Calculated properties

## Ge2Se3S (space group Cm)
PET-OMAD-S (machine-learned potential) results
remark: doubtful: it includes the strain energy of another functional's geometry
mixing energy relative to GeSe₂ and GeS₂ in the Ibam structure: 2.378 meV/atom